First-principles data

Zn₂SrNaH₂ [R3m]
functional: r2SCAN
enthalpy of formation: -0.24 eV per atom

PbLa2Mo4O16 [C2]
functional: r2SCAN
enthalpy of formation: -2.53 eV per atom

TaSeF₃ [Cmc2₁]
functional: r2SCAN+rVV10
enthalpy of formation: -2.60 eV per atom

SnCaI₄ [Pmm2]
functional: optB86b-vdW
enthalpy of formation: -1.04 eV per atom

ZnNa₂Cl₄ [I-42m]
functional: r2SCAN+rVV10
enthalpy of formation: -1.77 eV per atom

RbCsBr₅Cl [Pmn2₁]
functional: r2SCAN+rVV10
enthalpy of formation: -1.14 eV per atom

Li₃SbS₄ [Pmn2₁]
functional: r2SCAN+rVV10
enthalpy of formation: -0.99 eV per atom

Au₂Ag₂Ba₃Li₂ [I4/mmm]
functional: PBE
enthalpy of formation: -0.41 eV per atom

ZrBeSi [P63/mmc]
functional: r2SCAN
enthalpy of formation: -0.79 eV per atom

Co₃Pa₃Sb₄ [I-43d]
functional: r2SCAN
enthalpy of formation: -0.67 eV per atom

SnAu₃Ca₃As₂ [P-62m]
functional: r2SCAN
enthalpy of formation: -0.89 eV per atom

Li₄Ge₅O₁₂ [I2₁2₁2₁]
functional: r2SCAN
enthalpy of formation: -1.99 eV per atom

PbRuSrH₆ [F-43m]
functional: r2SCAN
enthalpy of formation: -0.32 eV per atom

Tc₂Mo₃ [R-3m]
functional: r2SCAN+rVV10
enthalpy of formation: 0.07 eV per atom

AcLaCs₂O₄ [P-3m1]
functional: r2SCAN
enthalpy of formation: -2.76 eV per atom

cubic GaP
functional: HSE06
enthalpy of formation: -0.52 eV per atom
experiment: formation enthalpy = -102.5 kJ/mol, or -0.5312 eV/atom (cubic, 298 K)